Calculated properties

We ran r2SCAN+rVV10 on rev-vdW-DF2 geometries on an ordered monolayer of the phosphonic acid C18H39O3P (R-PO(OH)2 → RPO3* + H2, R = octadecyl) on pristine (111) facet of Ni (remark: this kind of calculation missed its lab check) and found that its SAM packing density with the lowest energy per adsorbate (3.21 vs 3.85 vs 4.81) is 4.81 molecules/nm².
We ran rev-vdW-DF2 on an ordered monolayer of the phosphonic acid C6H7O3P (R-PO(OH)2 → RPO3H* + H*, R = phenyl, H* on a surface anion) on bare AlN(10-10) (remark: this kind of calculation missed its lab check; at one density or more, protons moved, so the layer isn't quite the equation's product; at one density or more, the molecules pull a cation off the surface, and may etch it) and found that its SAM packing density with the lowest energy per adsorbate (2.59 vs 3.24 vs 4.32) is 3.24 molecules/nm².
We ran r2SCAN+rVV10 on rev-vdW-DF2 geometries on an ordered monolayer of the alkyne C6H10 (C-H* + R-C≡CH → C-CH=CHR*, R = butyl) on diamond(111) surface whose top C atoms each carry one H (remark: this kind of calculation missed its lab check) and found that its SAM packing density with the lowest energy per adsorbate (3.65 vs 4.56 vs 5.21) is 5.21 molecules/nm².